DFT results

We ran DFT (r2SCAN) on an atomically thin sheet of GeMnS4 in C2/m (2 ML) and found that its DOS within ~0.2 eV of E_F is 0.146 states/eV per atom, its spin polarization P close to the Fermi level is 32.93 % and its largest local spin magnetic moment μ_spin is 3.120 μ_B.

We ran r²SCAN+SOC on half-Heusler BiPdYb and found that its DOS within ~0.2 eV of E_F is 5.516 states/eV per atom and its Fermi velocity averaged over the Fermi surface is 0.456 10⁵ m/s.